layered hexagonal ZnO doped with 16.7 cat% Sr, held flat, stress-free, one quasi-random Zn40Sr8O48 cell
functional: PBEsol
remark: not checked against measurements
energy relative to the wurtzite phase: 131.8 meV per formula unit

low-density a-InGaZnO₄ (ρ = 4.75 g/cm³), O atom (bonded to 1 In, 1 Ga and 2 Zn; 3.39 Å from the defect) at interstitial H (charge -1; as a hydroxyl; nearest metals Ga at 2.6 Å, In at 2.9 Å, In at 3.0 Å, Ga at 3.8 Å and Zn at 3.8 Å)
functional: HSE06 on r²SCAN geometries
remark: such values missed their lab check; a learned potential made the glass; metals trap two of the electrons, and in HSE06 such forms are almost never as stable as charge +1
¹⁷O quadrupolar coupling constant C_Q: 1.54 MHz